Calculated properties

The reaction [CHO2]* + Hf(NMe2)4 → NMe2* + [CHO2]Hf(NMe2)3 (Hf(NMe2)4 = tetrakis(dimethylamido)hafnium) at a full inhibitor layer of HCOOH (bound by HCOOH + OH* → CHO2* + H2O; 4.1 per nm²), less one molecule per cell, on a-SiO2 with a surface OH coverage of 4.1 per nm² (at a gas pressure of 10 Pa, in a 1.45 nm² simulation cell) was studied in transition-state theory on HSE06-D3(BJ)//r2SCAN+rVV10 (remark: not checked against measurements; a higher saddle may lie on the way; one patch of a glass that a learned potential made; the slab has a lower form; with estimated vibrations), where its log10 of the net turnover frequency in s⁻¹ at 150 °C, neglecting competing reactions equals -7.7, its log10 of the net turnover frequency in s⁻¹ at 250 °C, neglecting competing reactions equals -7.2 and its log10 of the net turnover frequency in s⁻¹ at 350 °C, neglecting competing reactions equals -6.9.